Compound; Space group; System; Theory; Remark; Result
bond scission of adsorbed HCN that gives CH* and N* on iridium (111); -; -; optB88-vdW//rev-vdW-DF2; not checked against measurements; ΔE_r (each adsorbed species calculated separately) -0.82 eV
ruthenium metal; Fm-3m; tensile axis ∥ [111], all other σ_ij = 0; r2SCAN; -; "spacing of the Ru-Ru neighbours stretched most by the load at 0% strain in tension 2.676 angstrom; spacing of the Ru-Ru neighbours stretched most by the load at 1% strain in tension 2.692 angstrom; spacing of the Ru-Ru neighbours stretched most by the load at 2.5% strain in tension 2.717 angstrom"
reaction [Zn(H2O)6]²⁺ + C2H3N4⁻ ⇌ [Zn(C2H3N4)(H2O)5]⁺ + H2O in aqueous solution; -; ligand, in any protonation state: 3-amino-1,2,4-triazole; r2SCAN-D4/SMD//B3LYP-D4 with 12 explicit outer waters; "the same calculation in ωB97M-V/SMD missed its lab check; the method's mean absolute error on like measurements is 1.9 log units"; common logarithm of the equilibrium binding constant at 25 °C 5.6
LN; R3c; LiNbO3 prototype, [10-10] compression, all other stresses zero; r2SCAN; -; "relative volume change at 0.8% compressive strain -0.4 %; relative volume change at 2% compressive strain -1.1 %; relative volume change at 4% compressive strain -2.1 %; relative volume change at 6% compressive strain -3.2 %; relative volume change at 8% compressive strain -4.3 %; relative volume change at 10% compressive strain -5.4 %"
amorphous InGaZnO4 cooled from the melt at 3 K/ps; -; "O atom (neighbours Zn at 1.96 Å (which has 4 O), In at 2.04 Å (6 O), In at 2.09 Å (6 O); 2.54 Å from the defect) at interstitial H (charge -1; as H on metal; nearest metals Ga at 1.7 Å, Zn at 1.8 Å, Ga at 2.5 Å, In at 2.9 Å and In at 3.2 Å)"; HSE06 ΔSCF on r2SCAN geometries; "not checked against measurements; a learned potential made the glass; usually not the lowest form at this charge; without the cell's charged background, about 0.2 eV higher per unit of positive charge"; O 1s chemical shift in binding energy, referenced to the average of all O sites in the defect-free film -1.16 eV
CH3NHCH adsorbed on the Rh(111) surface; -; -; r2SCAN+rVV10//rev-vdW-DF2; "the same calculation in rev-vdW-DF2 missed its lab check; the slab's lower magnetic state isn't used"; formation energy taking CH4(g), NH3(g) and H2(g) as reference states 1.33 eV
an adlayer of atomic N on Si-terminated MnP-type RhSi(011) (axes b < a < c); -; 1.58 nm² cell; RPBE//rev-vdW-DF2; not checked against measurements; adlayer formation energy per adsorbate at 0.6/nm², with gas-phase N2 as the reference state 1.02 eV
the reaction SiBrI* → SiI* + Br* on Si-terminated TaSi2(10-12); -; -; rev-vdW-DF2; this method missed its lab check; energy barrier for the surface reaction from the adsorbed initial state 0.19 eV
gaseous MnBr(CO); -; name: bromo(carbonyl)manganese; ωB97X-D3(BJ); -; "ZPVE 0.224 eV; lowest harmonic vibrational frequency 50 cm^-1; highest ν_harm 2085 cm^-1"
amorphous Si3N4 with 4.3 NH2 and 4.3 NH per nm²; -; "tetrakis(tert-butoxo)hafnium adsorbed on a full inhibitor layer of acetic acid (bound by AcOH + NH2* → C2H3O2* + NH3; 4.3 per nm²), less one molecule per cell,, 1.16 nm² cell, gas at 10 Pa"; transition-state theory on ωB97M-V//r2SCAN+rVV10; "not checked against measurements; crowded by its periodic images; one patch of a glass that a learned potential made; the slab has a lower form; with estimated vibrations"; log10 of the equilibrium site occupancy (fraction of sites) by the intact molecule at 250 °C, neglecting reactions -7.0
AsH2(tBu) adsorbed on bare Cu(111); -; not dissociated, surface concentration 1.14E14 cm-2; r2SCAN+rVV10; -; "sum of the net atomic Bader charges over the adsorbate 0.16 e; ΔΦ -1.30 eV"
(Mg, Ti)-codoped w-GaN with Mg on 8.33% and Ti on 8.33% of cation sites; -; (0001) monodomain film, in-plane biaxial strain -2%, a single quasi-random Ga40Mg4Ti4N48 configuration; r2SCAN; not checked against measurements; "C11 359 GPa; C12 159 GPa; C13 110 GPa; C33 381 GPa; C44 83 GPa"
H3PO4-induced Si–Si bond scission in the silicon model cluster Si(OH)3–SiH3 in the aqueous phase; -; associative pathway, 3 additional explicit waters, etchant concentration 1 mol/L; ωB97M-V/C-PCM//B3LYP-D4; this method missed its lab check; "Gibbs free energy barrier at 25 °C (largest rise from the reactants or any preceding minimum) 101.4 kJ mol⁻¹; log10 of the per-bond transition state theory rate in s⁻¹ at 25 °C in 1 M etchant -5.0"
monoclinic (P21/c) ZrO2 with Y on 12.5% of the cation sites and compensating vacancies on 3.12% of the O sites, with the dopants clustered on neighbouring sites; -; stress-free, Zr28Y4O62 cell; r2SCAN+rVV10; -; "effective coordination number around Y 6.1; average bond length l_av of Y 2.235 angstrom; effective coordination number around Zr 6.5; average bond length l_av of Zr 2.139 angstrom; effective coordination number around O 3.4; average bond length l_av of O 2.149 angstrom"
CH2CH* + O* -> C2H2* + OH* on Mo (321); -; -; optB88-vdW//rev-vdW-DF2; the same calculation in rev-vdW-DF2 missed its lab check; reaction barrier referenced to the separately adsorbed reactants 1.26 eV
180° ferroelectric domain wall lying in the (10-10) plane of wurtzite ZnO; -; zigzag inversion domain wall, IDB* model; r2SCAN+rVV10; "not checked against measurements; small changes of the gap are unreliable"; "computed band gap E_g (of a single domain, on the supercell's k-mesh) 1.2 eV; computed band gap E_g (with the walls, on the supercell's k-mesh) 1.2 eV; ΔE_v (relative to single domain) 0.04 eV; conduction band minimum relative to that of a single domain 0.03 eV"